With HSE06 ΔSCF on r2SCAN geometries, we obtain for a Ga atom (neighbours O at 1.84, 1.86, 1.86 and 1.87 Å; nearest metal In at 3.01 Å; 2.39 Å from the defect) at interstitial H (charge +1; as a hydroxyl; nearest metals Ga at 2.4 Å, Ga at 2.5 Å, In at 2.7 Å, Ga at 2.8 Å and In at 3.5 Å) in low-density amorphous InGaZnO4 (5.53 g/cm³) (remark: not checked against measurements; a learned potential made the glass; without the cell's charged background, about 0.2 eV higher per unit of positive charge) a core-level Ga 2p binding-energy shift (relative to its element's mean in the defect-free film) of 0.39 eV.
With HSE06 ΔSCF on r2SCAN geometries, we obtain for a vacancy of O next to a vacancy of O in β-Ga2O3 (C2/m) (charge +2, on the O site with 3 Ga at 1.84 to 1.94 Å, atom: Ga with 2 O at 1.86 Å and 1 Ga at 2.50 Å, 1.4 Å from the defect) (remark: such values missed their lab check, which had only other elements) a core-level Ga 2p binding-energy shift (relative to the same site in the perfect crystal) of 1.03 eV and a core-level Ga 2p binding-energy shift (relative to the mean over Ga's sites in the perfect crystal) of 1.07 eV.
Calculations on a Ga atom (neighbours O at 1.80, 1.83 and 1.90 Å; H at 1.72 Å; nearest metal Ga at 3.16 Å; 1.72 Å from the defect) at an O vacancy holding one H (charge +1; as H on metal; the missing O was bonded to 2 Ga and 1 Zn; nearest metals Ga at 1.9 Å, Zn at 1.9 Å, Ga at 2.4 Å, Ga at 3.7 Å and Zn at 3.9 Å) in amorphous In-Ga-Zn oxide (In:Ga:Zn = 1:3:2) with r2SCAN ΔSCF (remark: not checked against measurements; a learned potential made the glass; without the cell's charged background, about 0.2 eV higher per unit of positive charge) yield a core-level Ga 2p binding-energy shift (relative to its element's mean in the defect-free film) of 0.15 eV.